Calculations on the (110) face of FePd4 [I4/m, No. 87] (8.6 Å film) with r2SCAN yield a magnetization M of 0.9 Bohr magnetons per atom.
With HSE06, we obtain for the (110) surface of Fe3CoNi [P4mm] (5.2 Å film) a magnetization M of 2.4 Bohr magnetons per atom.
With HSE06, we obtain for CsCoF3 [P6_3/mmc, No. 194] a magnetization M of 0.6 Bohr magnetons per atom.
With MS-PBEl, we obtain for a (100) slab of FePtNi (about 8 Å thick (on the ordered crystal's own axes), with Pd for the outermost Fe) a magnetization M of 1.0 Bohr magnetons per atom.
With PBEsol, we obtain for the (100) face of Zr2Co2Au [P4/mbm, No. 127] (3.4 Å film) a magnetization M of 0.2 Bohr magnetons per atom.
With LDA, we obtain for the (100) face of CoGaGe [P4/nmm, No. 129] (9.8 Å film) a magnetization M of 0.0 Bohr magnetons per atom.
With r2SCAN, we obtain for the (11-20) face of Cr2GaN [R3m, No. 160] (4.2 Å film) (remark: doubtful) a magnetization M of 0.7 Bohr magnetons per atom.
Calculations on Cs2MgMnF6 [P4/mmm, No. 123] with PBEsol+U yield a magnetization M of 0.5 Bohr magnetons per atom.
With HISS, we obtain for the (110) face of Tl2RuCl2Br4 [C2/m, No. 12] (11.3 Å film) a magnetization M of 0.2 Bohr magnetons per atom.
With PBEsol, we obtain for the (110) face of TiRuFeAl [F-43m, No. 216] (8.4 Å film) a magnetization M of 0.2 Bohr magnetons per atom.
Calculations on the (100) face of Fe2Co2Al7 [C2/m, No. 12] (8.9 Å film) with r2SCAN yield a magnetization M of 0.6 Bohr magnetons per atom.
With r²SCAN+rVV10, we obtain for the (10-10) face of Rb2LiCrI6 [P-3m1, No. 164] (6.8 Å film) a magnetization M of 0.3 Bohr magnetons per atom.
With optB88-vdW, we obtain for the (010) surface of TiHf2NbO8 [Cmmm] (10.2 Å film) a magnetization M of 0.0 Bohr magnetons per atom.
With HSE06, we obtain for the (110) face of ScZrRuCo [P4mm, No. 99] (6.7 Å film) a magnetization M of 0.3 Bohr magnetons per atom.
Calculations on the (001) face of NdP5 [P2_1/m, No. 11] (10.4 Å film) with PBEsol yield a magnetization M of 0.5 Bohr magnetons per atom.
With HSEsol, we obtain for a sheet of Mn2SSe2 [R-3m] (2 layers) a magnetization M of 1.6 Bohr magnetons per atom.
Calculations on CoCr2Se4 [C2/m] with HISS yield a magnetization M of 1.0 Bohr magnetons per atom.
Calculations on the (10-10) surface of IrNi5 [P-62m] (3.8 Å film) with r2SCAN yield a magnetization M of 0.9 Bohr magnetons per atom.
Calculations on a (010) slab of W2MoVO8 (about 10 Å thick (on the ordered crystal's own axes)) with HSE06 (remark: doubtful) yield a magnetization M of 0.1 Bohr magnetons per atom.
With PBEsol, we obtain for the (110) surface of MnCo3Ga4 [P4/mmm] (7.9 Å film) a magnetization M of 0.4 Bohr magnetons per atom.
With HISS, we obtain for AgFeO2 [C2/c, No. 15] (remark: doubtful: the run may have ended in a false, metastable or unconverged electronic or spin state) a magnetization M of 0.2 Bohr magnetons per atom.
Calculations on the (001) face of CoGeO3 [C2/c, No. 15] (9.9 Å film) with r²SCAN+rVV10 yield a magnetization M of 0.6 Bohr magnetons per atom.
With r2SCAN, we obtain for the (100) face of Ba2Ag2CoO2Se2 [I4/mmm, No. 139] (4.0 Å film) a magnetization M of 0.3 Bohr magnetons per atom.
Calculations on an isolated sheet of CrMn3Te8 [R-3m, No. 166] (1 layer) with HSE06 yield a magnetization M of 1.0 Bohr magnetons per atom.